Simulation summary

At the DD-PBE0 level, chlorine incorporated in place of oxygen in an amorphous InGaZnO4 network quenched at 270 kelvin per picosecond (O site with Ga–O = 1.84 Å, Zn–O = 2.05, 2.18 Å and In–O = 2.14 Å before defect formation) (remark: a learned potential made the glass; not checked against measurements; one site in one model; includes a lasting rearrangement of the glass) shows a Fermi level, counted upwards from the conduction band minimum, at which the ion takes two electrons and parts into a neutral O vacancy and a distant ion (charge +1) of -0.07 eV. At the r²SCAN level, Cl on O's site in amorphous In-Ga-Zn oxide (In:Ga:Zn = 5:1:3) (at an O site originally bonded to Zn at 1.99 Å, In at 2.05 Å, In at 2.09 Å) (remark: a learned potential made the glass; not checked against measurements; one site in one model; includes a lasting rearrangement of the glass) shows a Fermi level, counted upwards from the conduction band minimum, at which the ion takes two electrons and parts into a neutral O vacancy and a distant ion (charge +1) of 0.94 eV. At the DD-PBE0 level, a substitutional chlorine impurity (Cl_O) in amorphous In-Ga-Zn-O of composition In:Ga:Zn = 1:3:6 (at an O site with original Zn–O bond lengths of 1.93, 1.98, 2.00 and 2.11 Å) (remark: a learned potential made the glass; not checked against measurements; one site in one model) shows a Fermi level, counted upwards from the conduction band minimum, at which the ion takes two electrons and parts into a neutral O vacancy and a distant ion (charge +1) of 0.09 eV. At the r²SCAN level, a substitutional fluorine impurity (F_O) in amorphous In-Ga-Zn-O of composition In:Ga:Zn = 2:1:1 (O site, first shell in the undefected cell: 2 Zn at 1.91, 1.95 Å + 2 In at 2.18, 2.28 Å) (remark: a learned potential made the glass; not checked against measurements; one site in one model) shows a Fermi level, counted upwards from the conduction band minimum, at which the ion takes two electrons and parts into a neutral O vacancy and a distant ion (charge +1) of 0.93 eV.